Calculated properties

## amorphous indium zinc oxide with an atomic In:Zn ratio of 1:5, O atom (neighbours Zn at 1.96 Å (which has 4 O), Zn at 1.98 Å (5 O), In at 2.13 Å (5 O), Zn at 2.23 Å (4 O)), defect-free, quenched sample 2, 1 eV broadening, energy scale calibrated to ZnO's measured peak
r2SCAN with a full core hole results
remark: such values missed their lab check; a learned potential made the glass
E$_{onset}$ (O K-edge, σ = 0.25 Mb): 531.47 eV
spectral centroid E$_c$ of the oxygen K-edge absorption in the range 528 to 548 eV: 538.62 eV
location of the 1st of 3 maxima in the O K-edge absorption cross-section: 532.9 eV
E$_{peak}$ (O K-edge XAS, 2nd of 3 peaks): 534.6 eV
O K-edge XAS peak energy E$_{peak}$ (3rd of 3): 544.0 eV

## amorphous gallium zinc oxide with an atomic Ga:Zn ratio of 5:1, O atom (neighbours Ga at 1.80 Å (which has 4 O), Zn at 1.92 Å (4 O), Ga at 1.93 Å (5 O)), defect-free, quenched sample 6, 1 eV broadening, energy scale calibrated to ZnO's measured peak
r2SCAN with a full core hole results
remark: such values missed their lab check; a learned potential made the glass
E$_{onset}$ (O K-edge, σ = 0.25 Mb): 532.80 eV
spectral centroid E$_c$ of the oxygen K-edge absorption in the range 528 to 548 eV: 539.00 eV
location of the 1st of 3 maxima in the O K-edge absorption cross-section: 534.8 eV
E$_{peak}$ (O K-edge XAS, 2nd of 3 peaks): 536.7 eV
O K-edge XAS peak energy E$_{peak}$ (3rd of 3): 543.9 eV

## amorphous indium gallium oxide with an atomic In:Ga ratio of 2:1, O atom (neighbours Ga at 1.81 Å (which has 4 O), Ga at 2.00 Å (5 O), In at 2.19 Å (6 O)), defect-free, quenched sample 1, 1 eV broadening, energy scale calibrated to ZnO's measured peak
r2SCAN with half a core hole results
remark: such values missed their lab check; a learned potential made the glass
E$_{onset}$ (O K-edge, σ = 0.25 Mb): 532.32 eV
spectral centroid E$_c$ of the oxygen K-edge absorption in the range 528 to 548 eV: 538.79 eV
location of the 1st of 2 maxima in the O K-edge absorption cross-section: 535.1 eV
E$_{peak}$ (O K-edge XAS, 2nd of 2 peaks): 539.9 eV

## amorphous indium zinc oxide with an atomic In:Zn ratio of 5:1, mean spectrum of 8 random O atoms, defect-free, quenched sample 2, 1 eV broadening, energy scale calibrated to ZnO's measured peak
r2SCAN with half a core hole results
remark: such values missed their lab check; a learned potential made the glass
E$_{onset}$ (O K-edge, σ = 0.25 Mb): 531.19 eV
spectral centroid E$_c$ of the oxygen K-edge absorption in the range 528 to 548 eV: 538.45 eV
location of the 1st of 2 maxima in the O K-edge absorption cross-section: 533.6 eV
E$_{peak}$ (O K-edge XAS, 2nd of 2 peaks): 537.9 eV

## amorphous gallium zinc oxide with an atomic Ga:Zn ratio of 1:1, O atom (of a hydroxyl; neighbours Ga at 1.93 Å (which has 5 O), Zn at 2.02 Å (5 O), Zn at 2.14 Å (4 O); H at 0.983 Å; 0.98 Å from the defect) at interstitial H (charge +1; as a hydroxyl; nearest metals Zn at 2.3 Å, Ga at 2.6 Å, Ga at 2.6 Å, Zn at 2.6 Å and Zn at 2.7 Å), 1 eV broadening, energy scale calibrated to ZnO's measured peak
r2SCAN with a full core hole results
remark: such values missed their lab check; a learned potential made the glass
E$_{onset}$ (O K-edge, σ = 0.25 Mb): 534.07 eV
spectral centroid E$_c$ of the oxygen K-edge absorption in the range 528 to 548 eV: 539.93 eV
location of the 1st of 2 maxima in the O K-edge absorption cross-section: 536.6 eV
E$_{peak}$ (O K-edge XAS, 2nd of 2 peaks): 539.7 eV

## amorphous 1:1:2 indium-gallium-zinc oxide, O atom (neighbours Ga at 1.92 Å (which has 4 O), Ga at 1.99 Å (4 O), In at 2.10 Å (5 O), Zn at 2.32 Å (4 O); 3.8 Å from the defect) at an O vacancy (charge +2; the missing O was bonded to 2 Ga and 1 Zn; nearest metals Zn at 1.9 Å, Ga at 2.2 Å, Zn at 2.5 Å, Zn at 2.6 Å and Ga at 2.9 Å), 1 eV broadening, energy scale calibrated to ZnO's measured peak
r2SCAN with half a core hole results
remark: such values missed their lab check; a learned potential made the glass; includes a lasting rearrangement of the glass
E$_{onset}$ (O K-edge, σ = 0.25 Mb): 532.14 eV
spectral centroid E$_c$ of the oxygen K-edge absorption in the range 528 to 548 eV: 538.58 eV
location of the 1st of 2 maxima in the O K-edge absorption cross-section: 536.0 eV
E$_{peak}$ (O K-edge XAS, 2nd of 2 peaks): 537.8 eV

## amorphous Ga2O3, O atom (neighbours Ga at 1.85 Å (which has 4 O), Ga at 1.88 Å (4 O), Ga at 1.92 Å (5 O)), defect-free, quenched sample 8, 1 eV broadening, energy scale calibrated to ZnO's measured peak
r2SCAN with a full core hole results
remark: such values missed their lab check; a learned potential made the glass
E$_{onset}$ (O K-edge, σ = 0.25 Mb): 533.15 eV
spectral centroid E$_c$ of the oxygen K-edge absorption in the range 528 to 548 eV: 538.74 eV
location of the 1st of 4 maxima in the O K-edge absorption cross-section: 535.0 eV
E$_{peak}$ (O K-edge XAS, 2nd of 4 peaks): 536.3 eV
O K-edge XAS peak energy E$_{peak}$ (3rd of 4): 538.1 eV
O K-edge XAS peak position (4th of 4 peaks): 547.0 eV

## amorphous 1:3:2 indium-gallium-zinc oxide, O atom (neighbours Ga at 1.88 Å (which has 4 O), Zn at 1.99 Å (4 O), Zn at 2.08 Å (5 O), Zn at 2.20 Å (4 O); 2.79 Å from the defect) at an O vacancy (charge 0; the missing O was bonded to 2 In and 2 Zn; nearest metals Zn at 1.4 Å, In at 1.8 Å, Zn at 2.3 Å, In at 3.1 Å and Zn at 3.2 Å), 1 eV broadening, energy scale calibrated to ZnO's measured peak
r2SCAN with half a core hole results
remark: such values missed their lab check; a learned potential made the glass
E$_{onset}$ (O K-edge, σ = 0.25 Mb): 532.05 eV
spectral centroid E$_c$ of the oxygen K-edge absorption in the range 528 to 548 eV: 539.00 eV
location of the 1st of 4 maxima in the O K-edge absorption cross-section: 534.6 eV
E$_{peak}$ (O K-edge XAS, 2nd of 4 peaks): 537.6 eV
O K-edge XAS peak energy E$_{peak}$ (3rd of 4): 541.6 eV
O K-edge XAS peak position (4th of 4 peaks): 547.1 eV

## amorphous indium gallium oxide with an atomic In:Ga ratio of 1:2, O atom (neighbours Ga at 1.87 Å (which has 4 O), Ga at 1.91 Å (4 O), Ga at 1.93 Å (4 O)), defect-free, quenched sample 2, 1 eV broadening, energy scale calibrated to ZnO's measured peak
r2SCAN with half a core hole results
remark: such values missed their lab check; a learned potential made the glass
E$_{onset}$ (O K-edge, σ = 0.25 Mb): 533.11 eV
spectral centroid E$_c$ of the oxygen K-edge absorption in the range 528 to 548 eV: 539.13 eV
location of the 1st of 2 maxima in the O K-edge absorption cross-section: 535.6 eV
E$_{peak}$ (O K-edge XAS, 2nd of 2 peaks): 538.4 eV

## amorphous 1:2:1 indium-gallium-zinc oxide, O atom (neighbours Ga at 1.82 Å (which has 4 O), Zn at 2.03 Å (4 O), In at 2.11 Å (6 O)), defect-free, quenched sample 8, 1 eV broadening, energy scale calibrated to ZnO's measured peak
LAK with a full core hole on r2SCAN geometries results
remark: such values missed their lab check; a learned potential made the glass
E$_{onset}$ (O K-edge, σ = 0.25 Mb): 531.81 eV
spectral centroid E$_c$ of the oxygen K-edge absorption in the range 528 to 548 eV: 538.33 eV
location of the 1st of 3 maxima in the O K-edge absorption cross-section: 533.7 eV
E$_{peak}$ (O K-edge XAS, 2nd of 3 peaks): 537.4 eV
O K-edge XAS peak energy E$_{peak}$ (3rd of 3): 543.2 eV

## amorphous gallium zinc oxide with an atomic Ga:Zn ratio of 1:5, O atom (of a hydroxyl; neighbours Ga at 1.93 Å (which has 4 O), Zn at 2.07 Å (4 O), Zn at 2.31 Å (5 O); H at 0.969 Å; 0.97 Å from the defect) at interstitial H (charge +1; as a hydroxyl; nearest metals Ga at 2.5 Å, Zn at 2.6 Å, Zn at 2.9 Å, Zn at 2.9 Å and Zn at 3.0 Å), 1 eV broadening, energy scale calibrated to ZnO's measured peak
r2SCAN with half a core hole results
remark: such values missed their lab check; a learned potential made the glass
E$_{onset}$ (O K-edge, σ = 0.25 Mb): 534.42 eV
spectral centroid E$_c$ of the oxygen K-edge absorption in the range 528 to 548 eV: 540.23 eV
location of the 1st of 2 maxima in the O K-edge absorption cross-section: 539.1 eV
E$_{peak}$ (O K-edge XAS, 2nd of 2 peaks): 541.3 eV

## a-InGaZnO$_4$ at a low density of 5.24 g/cm³, O atom (neighbours Ga at 1.95 Å (which has 5 O), In at 2.07 Å (5 O), In at 2.07 Å (6 O)), defect-free, quenched sample 6, 1 eV broadening, energy scale calibrated to ZnO's measured peak
r2SCAN with half a core hole results
remark: such values missed their lab check; a learned potential made the glass
E$_{onset}$ (O K-edge, σ = 0.25 Mb): 531.38 eV
spectral centroid E$_c$ of the oxygen K-edge absorption in the range 528 to 548 eV: 538.65 eV
location of the 1st of 4 maxima in the O K-edge absorption cross-section: 533.3 eV
E$_{peak}$ (O K-edge XAS, 2nd of 4 peaks): 535.2 eV
O K-edge XAS peak energy E$_{peak}$ (3rd of 4): 537.5 eV
O K-edge XAS peak position (4th of 4 peaks): 539.8 eV

## amorphous 3:2:1 indium-gallium-zinc oxide, O atom (neighbours Ga at 1.89 Å (which has 4 O), In at 2.22 Å (6 O), Zn at 2.25 Å (5 O), In at 2.46 Å (6 O), In at 2.54 Å (4 O); 3.01 Å from the defect) at an O vacancy (charge 0; the missing O was bonded to 1 In, 1 Ga and 1 Zn; nearest metals In at 1.8 Å, Ga at 2.5 Å, Zn at 2.6 Å, Zn at 2.7 Å and In at 3.3 Å), 1 eV broadening, energy scale calibrated to ZnO's measured peak
LAK with a full core hole on r2SCAN geometries results
remark: such values missed their lab check; a learned potential made the glass; it may ionize in a larger cell
E$_{onset}$ (O K-edge, σ = 0.25 Mb): 531.12 eV
spectral centroid E$_c$ of the oxygen K-edge absorption in the range 528 to 548 eV: 538.15 eV
location of the 1st of 4 maxima in the O K-edge absorption cross-section: 533.5 eV
E$_{peak}$ (O K-edge XAS, 2nd of 4 peaks): 535.5 eV
O K-edge XAS peak energy E$_{peak}$ (3rd of 4): 537.3 eV
O K-edge XAS peak position (4th of 4 peaks): 541.2 eV

## amorphous indium zinc oxide with an atomic In:Zn ratio of 2:1, random O atom, defect-free
LAK with a full core hole on r2SCAN geometries results
remark: such values missed their lab check; a learned potential made the glass
O K-edge onset for O bonded to 3 In (σ = 0.25 Mb, 1 eV broadening, calibrated to expt. ZnO peak, avg. of 10 sites): 531.28 eV
mean E$_{onset}$ at the O K edge (26 sites bonded to 3 In + 1 Zn, threshold 0.25 Mb, broadening 1 eV, calibrated to expt. ZnO peak): 531.57 eV
O K-edge onset for O bonded to 4 In (σ = 0.25 Mb, 1 eV broadening, calibrated to expt. ZnO peak, avg. of 9 sites): 531.53 eV
mean E$_{onset}$ at the O K edge (4 sites bonded to 1 In + 3 Zn, threshold 0.25 Mb, broadening 1 eV, calibrated to expt. ZnO peak): 531.83 eV
normalized first moment of the O K-edge absorption spectrum over 528–548 eV (1 eV broadening, calibrated to the measured ZnO peak, 64-site average): 538.29 eV
lowest of 64 site-resolved oxygen K-edge absorption centroids (taken from 528 to 548 eV, spectra broadened by 1 eV and calibrated to the experimental ZnO peak): 537.71 eV

## amorphous gallium zinc oxide with an atomic Ga:Zn ratio of 1:2, O atom (neighbours Ga at 1.84 Å (which has 4 O), Zn at 1.92 Å (4 O), Zn at 1.92 Å (4 O)), defect-free, quenched sample 6, 1 eV broadening, energy scale calibrated to ZnO's measured peak
LAK with a full core hole on r2SCAN geometries results
remark: such values missed their lab check; a learned potential made the glass
E$_{onset}$ (O K-edge, σ = 0.25 Mb): 532.03 eV
spectral centroid E$_c$ of the oxygen K-edge absorption in the range 528 to 548 eV: 538.57 eV
location of the 1st of 2 maxima in the O K-edge absorption cross-section: 534.3 eV
E$_{peak}$ (O K-edge XAS, 2nd of 2 peaks): 538.5 eV

## amorphous 5:1:6 indium-gallium-zinc oxide, O atom (of those within 4 Å) whose 1s level changes most at an O vacancy (charge 0)
r2SCAN with half a core hole results
remark: such values missed their lab check; a learned potential made the glass; some sites may ionize in a larger cell; some sites include a lasting rearrangement of the glass
mean E$_{onset}$ at the O K edge (5 sites bonded to 1 In + 3 Zn, threshold 0.25 Mb, broadening 1 eV, calibrated to expt. ZnO peak): 531.43 eV
normalized first moment of the O K-edge absorption spectrum over 528–548 eV (1 eV broadening, calibrated to the measured ZnO peak, 26-site average): 538.47 eV
lowest of 26 site-resolved oxygen K-edge absorption centroids (taken from 528 to 548 eV, spectra broadened by 1 eV and calibrated to the experimental ZnO peak): 537.80 eV
normalized first moment of the O K-edge XAS over 528–548 eV (1 eV broadening, energy axis aligned to the experimental ZnO peak, highest of 26 sites): 538.96 eV
O K-edge NEXAFS centroid variability between sites (1 SD, n = 26): 0.29 eV
center of gravity of the O K-edge absorption between 528 and 548 eV, averaged over the 3 sites with 1 Ga and 3 Zn nearest neighbors (1 eV broadening, calibrated against the experimental ZnO peak): 538.79 eV